Computed values

r²SCAN predicts that Y4Ni3Al (space group Pmm2) has a mean atoms-in-molecules (AIM) basin volume for Y of 17.5 Å^3, a mean atoms-in-molecules (AIM) basin volume for Ni of 25.0 Å^3 and a mean atoms-in-molecules (AIM) basin volume for Al of 24.9 Å^3. r2SCAN+U gives CaMoF6 (space group R-3) a pressure coefficient of the band gap dE_g/dP of 61.0 meV/GPa, a calculated band-gap deformation potential dE_g/d ln V of -0.22 eV, a calculated dE_g^dir/d ln V of -0.19 eV, a logarithmic volume derivative of the magnetic moment of -0.01 and a B of 3.6 GPa. r2SCAN+rVV10 gives At₆Cs₂Ta (space group I4/mmm, #139) a m* of holes parallel to the (001) plane of 1.1 m_0. r²SCAN predicts that IrMnSi₂Y (space group I-4m2, #119) (remark: metallic, and in good metals electrons carry most of the heat) has a Pugh's ductility index (B/G) of 1.63, a longitudinal elastic wave velocity (v_l) of 5.83 km s⁻¹, a sound velocity v_T (shear mode) of 3.39 km s⁻¹, an average elastic wave velocity v_m of 3.76 km s⁻¹, a θ_Debye of 441 K and a minimum lattice contribution to the thermal conductivity of 1.1 W/(m·K).